Calculated properties

RPBE//rev-vdW-DF2 run on SiH3OH* dissociation into SiH3* and OH* on Mo(321) (remark: it probably has a faster way to split) finished: forward activation barrier from the adsorbed reactant = 0.53 eV, apparent activation barrier, referenced to the gas-phase reactant = -1.14 eV
r2SCAN+rVV10//rev-vdW-DF2 run on CH2CH* → C2H2* + H* on Ru(10-15) (remark: the same calculation in rev-vdW-DF2 missed its lab check) finished: forward activation barrier from the adsorbed reactant = 0.36 eV